Simulation summary

HSE06 run on m-HfO2, Rh_Hf defect, net spin 3 μB at charge +2 and 2 μB at charge +1 (remark: the same atoms are lower as another defect; the spin is unsure) finished: mass-weighted displacement ΔQ between the charge states (+2/+1) = 2.98 amu^½ Å, largest displacement of an atom between the charge states (+2/+1) = 0.13 Å
HSE06 run on β-N4Si3 (P63/m), Re_Si defect, net spin 0 μB at charge -1 and 1 μB at charge -2, in a metastable form at charge -1 (remark: one charge is never the lowest (negative U)) finished: mass-weighted displacement ΔQ between the charge states (-1/-2) = 2.28 amu^½ Å, largest displacement of an atom between the charge states (-1/-2) = 0.15 Å
DD-r²SCAN run on 4H-CSi (P63mc), N_i defect, net spin 0 μB at charge +1 and 1 μB at charge 0 finished: mass-weighted displacement ΔQ between the charge states (+1/0) = 0.75 amu^½ Å, largest displacement of an atom between the charge states (+1/0) = 0.08 Å
HISS run on zinc-blende GeSi (F-43m), Va_Si–B_Ge complex, an ordered alloy, net spin 0 μB at charge +1 and 1 μB at charge 0 finished: mass-weighted displacement ΔQ between the charge states (+1/0) = 3.96 amu^½ Å, largest displacement of an atom between the charge states (+1/0) = 0.28 Å
r2SCAN run on diamond cubic Si, Re_Si defect, net spin 1 μB at charge 0 and 0 μB at charge -1 finished: mass-weighted displacement ΔQ between the charge states (0/-1) = 0.54 amu^½ Å, largest displacement of an atom between the charge states (0/-1) = 0.03 Å
HISS run on low quartz (O2Si), Cr_Si defect, net spin 1 μB at charge +1 and 2 μB at charge 0 finished: mass-weighted displacement ΔQ between the charge states (+1/0) = 1.53 amu^½ Å, largest displacement of an atom between the charge states (+1/0) = 0.11 Å
HISS run on wurtzite GaN (P63mc), Ag_Ga defect, net spin 2 μB at charge 0 and 1 μB at charge -1 finished: mass-weighted displacement ΔQ between the charge states (0/-1) = 1.43 amu^½ Å, largest displacement of an atom between the charge states (0/-1) = 0.07 Å
HSE06 run on near-interfacial V_O in an amorphous Al2O3/InGaZnO4 bilayer, both layers amorphous, 1.4 Å into the amorphous Al2O3 from interface 2, at a site bonded to 3 Al (remark: one site in one model; one charge is only metastable; a nearby site is lower; a lower state of another sort isn't counted; not converged with the cell's size; a lower structure may be missing; this method missed its lab check; includes rebonding) finished: mass-weighted displacement ΔQ between the charge states (+2/0) = 16.2 amu^½ Å
HSE06 run on near-interfacial V_O in an amorphous SiO2/InGaZnO4 bilayer, both layers amorphous, 0.3 Å into the amorphous SiO2 from interface 1, at a site bonded to 1 In + 1 Si + 1 Zn (remark: one site in one model; one charge is only metastable; a nearby site is lower; a lower state of another sort isn't counted; not converged with the cell's size; this method missed its lab check; includes rebonding) finished: mass-weighted displacement ΔQ between the charge states (+2/0) = 14.9 amu^½ Å
r2SCAN run on GaInO4Zn (P2/m), Ag_Ga defect, with its cations ordered, net spin 0 μB at charge 0 and 1 μB at charge -1 finished: mass-weighted displacement ΔQ between the charge states (0/-1) = 1.64 amu^½ Å, largest displacement of an atom between the charge states (0/-1) = 0.13 Å
r2SCAN run on diamond-cubic Ge, Ti_Ge defect, net spin 1 μB at charge -1 and 2 μB at charge -2, in a metastable form at charge -1 (remark: it has rearranged away from the named sites; a lower state was found; one charge would lose its carrier to a band; this level is far from its measurements) finished: mass-weighted displacement ΔQ between the charge states (-1/-2) = 1.91 amu^½ Å, largest displacement of an atom between the charge states (-1/-2) = 0.09 Å
DD-r²SCAN run on HfZrO4 (Pc), Co on Hf's site, net spin 4 μB at charge -1 and 3 μB at charge -2 finished: mass-weighted displacement ΔQ between the charge states (-1/-2) = 2.22 amu^½ Å, largest displacement of an atom between the charge states (-1/-2) = 0.18 Å
HISS run on monoclinic ZrO2 (P21/c), Ru on Zr's site, net spin 0 μB at charge -2 and 1 μB at charge -3 (remark: one charge is never the lowest (negative U)) finished: mass-weighted displacement ΔQ between the charge states (-2/-3) = 10.56 amu^½ Å, largest displacement of an atom between the charge states (-2/-3) = 0.99 Å
DD-r²SCAN run on wurtzite AlN (P63mc), Hg_Al defect, net spin 1 μB at charge 0 and 0 μB at charge -1 finished: mass-weighted displacement ΔQ between the charge states (0/-1) = 2.26 amu^½ Å, largest displacement of an atom between the charge states (0/-1) = 0.14 Å
r2SCAN run on α-Al2O3 (R-3c), interstitial Rh, net spin 0 μB at charge -1 and 1 μB at charge -2 (remark: the same atoms are lower as another defect) finished: mass-weighted displacement ΔQ between the charge states (-1/-2) = 3.30 amu^½ Å, largest displacement of an atom between the charge states (-1/-2) = 0.26 Å
HSE06 run on an O vacancy near the interface of amorphous Al2O3 on amorphous SiO2, 5.2 Å into the amorphous Al2O3 from interface 1, at a site bonded to 4 Al (remark: one site in one model; the glass itself may hold the carrier; not converged with the cell's size; this method missed its lab check; includes rebonding) finished: mass-weighted displacement ΔQ between the charge states (0/-2) = 12.7 amu^½ Å